First-principles data

Calculations on the (31-1) surface of CeRuSn (C2/m) with r2SCAN yield a vacuum work function of 3.51 eV.